First-principles data

LaNaO$_{6}$Zr$_{2}$ in No. 15 was studied in DFT-PBEsol, where its formation energy equals -3.13 eV/atom.

Within rSCAN, quadruple perovskite Bi$_{2}$CdCl$_{12}$Cs$_{4}$ is found to have an average electron effective mass of 0.58 m0.

Within DFT-r2SCAN, lithium hexafluorohafnate (Li$_{2}$HfF$_{6}$) in No. 162 (external pressure of 9 GPa) is found to have a low-frequency dielectric constant of 8.0.

Mg$_{4}$PdPt$_{2}$ in No. 166 was studied in DFT-HSE06, where its cell volume per atom equals 17.6 Å³/atom.

C$_{2}$CdV$_{5}$ in No. 71 was studied in DFT-HSE06, where its cell volume per atom equals 11.7 Å³/atom.

Cl$_{4}$Cu$_{2}$Mg in No. 40 was studied in PBEsol0, where its calculated energy gap equals 3.55 eV.

In2Ga2AsSb3 in R-3m was studied in AM05 (remark: doubtful), where its average DOS within approximately ±0.2 eV of the Fermi level equals 0.580 states/eV per atom.

MoPt5Cu4 in P4/mmm (+2% biaxial strain in the (001) plane, other dimensions held) was studied in EAM (force field), where its strain energy E$_{s}$ equals 13.52 meV/atom and its average in-plane normal stress (+ tensile, − compressive) equals 7.760 GPa.